Computed values

- monoclinic IGZO [P2/m, #10], substitutional S impurity at the O site (SO), with its cations ordered, on the O site with 2 Ga + 2 Zn neighbours at a mean 2.03 Å, net spin 0 μB at charge +2 and 1 μB at charge +1, in a metastable form at charge +2: DD-r2SCAN (remark: one charge is never the lowest (negative U); a lower electronic state was found; one vibration describes it poorly; such values missed their lab check) Huang–Rhys factor for lattice relaxation after the charge-state change +1 → +2, evaluated in charge state +2 49, effective phonon energy at charge +2, +2/+1 configuration coordinate 38 meV, effective phonon energy at charge +1, +2/+1 configuration coordinate 22 meV
- first transition state in the aqueous cleavage of the Ti-N bond of Ti(OH)3-NH2 (a cluster model of the oxidised surface of a nitride of Ti) by HF2⁻, 3 further explicit waters, etchant at 1 mol/L, a path on which the metal first binds the new group; at this point: Ti-F forms: ωB97M-V/SMD//B3LYP-D4 Wiberg bond index of the Ti–N bond to the leaving group 0.37, intrinsic atomic orbital partial charge on the central titanium atom 1.39 e, net atomic charge of the leaving N from IAO population analysis -0.79 e, Ti-F WBO (bond being formed) 0.04
- one Ti atom on free-standing graphene with a divacancy whose 4 rim atoms are replaced by O, where it lands: r2SCAN+rVV10 atoms-in-molecules (AIM) charge on Ti 1.40 e, Hirshfeld spin moment of Ti 1.99 μB, total magnetization 2.04 μB, minimum Ti–O distance 2.04 Å
- periodic (100) heterostructure of rutile-structured TiO2 and ZrO2, 5 and 1 cation planes in turn, stress-free, space group P2, the ideal rutile cell's axes: PBEsol (remark: not checked against measurements; the rutile cell can't hold a distortion that may lower it; functionals disagree on how polar it is; the cell is polar, so this may be a frozen ferroelectric's response; undoped rutile TiO2 comes out much too soft) ionic polarization calculated from formal charges 19.8 μC/cm²